[PBEsol] α-hafnium: density of states within about 0.4 eV of the Fermi level = 0.879 states/eV per atom, Drude plasma energy (mean over directions) = 4.291 eV, Drude plasma energy (in the basal plane) = 4.208 eV, Drude plasma energy (along c) = 4.452 eV, resistivity times mean free path, ρλ (mean over directions) = 13.32 10⁻¹⁶ Ω m², resistivity times mean free path, ρλ (in the basal plane) = 14.77 10⁻¹⁶ Ω m²
[PBEsol] nickel monoboride (Cmcm, #63): density of states within about 0.4 eV of the Fermi level = 0.309 states/eV per atom
[PBEsol] Al10 Mn1 Ta1 (P312, #149), neutral vacant Al site (VAl) (site 4 of 5), 36-site supercell: density of states within about 0.4 eV of the Fermi level = 0.367 states/eV per atom
[PBEsol] As2 Ga1 In2 N1 (P3m1, #156): density of states within about 0.4 eV of the Fermi level = 0.093 states/eV per atom
[PBEsol] Co8 Mo2 Nb1 Ta1 (P3m1, #156): density of states within about 0.4 eV of the Fermi level = 1.480 states/eV per atom, spin polarisation near the Fermi level = -1.30 %, largest spin moment on one atom = 0.086 μB
[WC] LaIr2 (Fd-3m) (remark: doubtful: the average over energy may be far from the value at the Fermi level itself, and can even change the other way): density of states within about 0.4 eV of the Fermi level = 0.716 states/eV per atom
[r2SCAN+rVV10] TaWS4 (P-3m1), neutral S-on-Ta antisite, 36-atom cell: density of states within about 0.4 eV of the Fermi level = 0.268 states/eV per atom
[TPSS] Hf2CSn MAX phase, B incorporated on the C sublattice (BC), 1 of 8 replaced (remark: doubtful): density of states within about 0.4 eV of the Fermi level = 0.317 states/eV per atom
[PBEsol] N5 Ti8 (P-4m2, #115): density of states within about 0.4 eV of the Fermi level = 0.554 states/eV per atom
[PBE] W3GeSi5 (Fmm2): density of states within about 0.4 eV of the Fermi level = 0.150 states/eV per atom
[revPBE] TaN (P-6m2), under -2.4% of biaxial strain in the (0001) plane: density of states within about 0.4 eV of the Fermi level = 0.047 states/eV per atom
[r2SCAN+D3(BJ)-ATM+SOC] Hf1 Si8 Ti2 Zr1 (Amm2, #38), neutral vacant Si site (VSi) (site 6 of 6), 36-site supercell: density of states within about 0.4 eV of the Fermi level = 0.266 states/eV per atom